Crystal  Symmetry  Method  Result
monoclinic RhCeRbS3  No. 11  r²SCAN+rVV10  nearest-neighbour bond length d(Rh–S) 2.34 Å; nearest-neighbour bond length d(Ce–S) 2.72 Å; nearest-neighbour bond length d(Rb–S) 3.34 Å
cubic YbNaCs2I6  No. 225  r²SCAN+rVV10  nearest-neighbour bond length d(Yb–I) 2.98 Å; nearest-neighbour bond length d(Na–I) 3.05 Å; nearest-neighbour bond length d(Cs–I) 4.26 Å
Sc5Cu4Al  P4/mmm  r²SCAN  nearest-neighbour bond length d(Sc–Cu) 2.78 Å; nearest-neighbour bond length d(Sc–Al) 2.94 Å
hexagonal Sn3Pd2Ti3  No. 189  r²SCAN  nearest-neighbour bond length d(Pd–Sn) 2.80 Å; nearest-neighbour bond length d(Ti–Pd) 2.80 Å
hexagonal GaPtNi6  No. 187  r²SCAN  nearest-neighbour Ni–Ni distance 2.48 Å; nearest-neighbour bond length d(Ni–Ga) 2.53 Å; nearest-neighbour bond length d(Ni–Pt) 2.53 Å
tetragonal GaPt5Mn  No. 123  r²SCAN  nearest-neighbour bond length d(Pt–Ga) 2.55 Å; nearest-neighbour bond length d(Mn–Pt) 2.76 Å
Tl2PaPuS4  P2/m  r²SCAN+rVV10  nearest-neighbour bond length d(Pa–S) 2.73 Å; nearest-neighbour bond length d(Pu–S) 2.82 Å; nearest-neighbour bond length d(Tl–S) 3.20 Å
orthorhombic TaAg2TlS4  No. 40  r²SCAN+rVV10  nearest-neighbour bond length d(Ta–S) 2.28 Å; nearest-neighbour bond length d(Ag–S) 2.50 Å; nearest-neighbour bond length d(Tl–S) 3.17 Å